First-principles data

| Formula | System | Method | Remark | Result |
|---|---|---|---|---|
| amorphous SiO2 with 4.1 OH per nm² | reaction O-H* + MoO2Cl2 → O-MoO2Cl* + HCl at a full inhibitor layer of hexamethyldisilazane (bound by SiMe3(NHSiMe3) + H* → SiC3H9* + SiC3H11N; 2.8 per nm²), 1.45 nm² cell | r²SCAN+rVV10 | not checked against measurements; one patch of a glass that a learned potential made; the slab has a lower form | transition-state level, with the zero of energy at the separated reactants 0.72 eV; activation barrier relative to the adsorbed state 1.14 eV; reaction energy to the adsorbed products, relative to the separated reactants 0.10 eV; reaction energy to the fully separated products, referenced to the separated reactants 0.28 eV |
| SiCl2CH3 adsorbate on the Si/Ti-terminated Ti5Si3(0001) facet | - | rev-vdW-DF2 | this method missed its lab check; the program warned about an electronic state | formation energy referenced to gas-phase CH4, SiH4, HCl and H2 -4.01 eV |
| reaction RuCp(CO)* → Ru(CO)* + (Cp)* on Ru(10-15) | - | rev-vdW-DF2 | this method puts whole depositions too far uphill | reaction energy with each species adsorbed separately 0.17 eV |
| amorphous indium gallium zinc oxide with an atomic ratio of In:Ga:Zn = 5:1:3 | In atom (bonded to 6 O at 2.13 to 2.47 Å), defect-free, quenched sample 4 | LAK on r²SCAN geometries | such values missed their lab check, which had only other elements; a learned potential made the glass | ¹¹⁵In C_Q 226 MHz |